DFT results

| Crystal | Case | Theory | Remark | Alloy formation energy referenced to the corresponding Bi2Te2Se and Bi2S2Se sheets [meV atom⁻¹] |
|---|---|---|---|---|
| Bi6TeS5Se3 | sheet | PET-OMat-S (machine-learned potential) | doubtful: the cell and its end members may not have kept one structure | -10.36 |
| Bi2TeSSe | sheet | DFT (PBEsol) | doubtful: the cell and its end members may not have kept one structure | 31.95 |